chalcopyrite cadmium germanium phosphide (space group I-42d), (103) surface plane by r²SCAN -> E_surf 0.78 J m⁻²
Al2(CN2)3 (space group R-3c), (10-10) surface plane by r²SCAN+rVV10 -> E_surf 0.83 J m⁻²
Ti3O3N2 (space group Cmcm), (023) surface plane by r²SCAN -> E_surf 1.05 J m⁻²
Tl2Cu2ZrTe4 (space group C2/m), (101) surface plane by r²SCAN -> E_surf 0.21 J m⁻²
Na5WO4N (space group Cmc2_1), (110) surface plane by r²SCAN+rVV10 -> E_surf 0.82 J m⁻²
Zr3N2 (space group R-3c), (10-14) surface plane by r²SCAN+rVV10 -> E_surf 2.51 J m⁻²
SrAu3Ga4 (space group P4/mmm), (113) surface by r²SCAN -> E_surf 0.85 J m⁻²
NaSn4Te5 (space group Immm), (103) surface plane by r²SCAN+rVV10 -> E_surf 0.36 J m⁻²
CuCdAlS3 (space group Cm), (100) surface by r²SCAN (remark: may be polar) -> E_surf 0.61 J m⁻²
HfSnS3 (space group Pnma), (001) surface plane by r²SCAN+rVV10 -> E_surf 0.23 J m⁻²
DyAlO3 (space group Pnma), (121) surface by r²SCAN+rVV10 -> E_surf 1.96 J m⁻²
MnRhGe4 (space group I4/mcm), (110) surface plane by r²SCAN -> E_surf 0.69 J m⁻²
ThCu2As2 (space group Pnma), (101) surface plane by r²SCAN -> E_surf 1.14 J m⁻²
SrSi6N8 (space group Imm2), (011) surface by r²SCAN -> E_surf 2.36 J m⁻²
Tl2Cu2ZrS4 (space group C2/m), (001) surface plane by r²SCAN+rVV10 -> E_surf 0.28 J m⁻²
Zr2Co3Ge4 (space group Cmce), (001) surface plane by r²SCAN -> E_surf 1.70 J m⁻²
MgPd5Te (space group P4/mmm), (100) surface plane by GGA-PBEsol -> E_surf 1.41 J m⁻²
DyNiBi (space group F-43m), (100) surface plane, treated as non-magnetic by r²SCAN -> E_surf 1.21 J m⁻²
WFeB (space group Pnma), (101) surface plane by r²SCAN -> E_surf 3.24 J m⁻²
TaNbB (space group Cmcm), (010) surface plane by r²SCAN+rVV10 -> E_surf 3.58 J m⁻²
Pd5CuIn2 (space group P4/mmm), (113) surface by r²SCAN -> E_surf 1.42 J m⁻²
Sr2Rh12Si7 (space group P-6), (21-31) surface plane by r²SCAN -> E_surf 1.79 J m⁻²
Fe6BC (space group Pmc21), (211) surface by r²SCAN -> E_surf 2.46 J m⁻²
Cd2ZnSe2S (space group Cmc2_1), (310) surface plane by r²SCAN -> E_surf 0.37 J m⁻²
ThNbSi3 (space group P63/mmc), (10-10) surface by r²SCAN -> E_surf 1.66 J m⁻²
LuYO2(O2) (space group Cm), (11-1) surface plane by r²SCAN -> E_surf 1.02 J m⁻²
ordered Cd0.25Zn0.75S (space group I-42m), (110) surface plane by r²SCAN -> E_surf 0.52 J m⁻²
titanium(IV) carbonate (space group Pa-3), (201) surface plane by r²SCAN (remark: perhaps lowered by a distortion) -> E_surf 0.84 J m⁻²
strontium zinc oxide (space group Pnma), (011) surface plane by r²SCAN+rVV10 -> E_surf 1.40 J m⁻²
beryllium diphosphide (space group I4_1/amd), (112) surface plane by r²SCAN+rVV10 -> E_surf 1.14 J m⁻²
NbBr2Cl2 (space group Immm), (001) surface plane by r²SCAN+rVV10 -> E_surf 0.15 J m⁻²
ZrInAl (space group I4_1/amd), (001) surface plane by r²SCAN+rVV10 -> E_surf 1.25 J m⁻²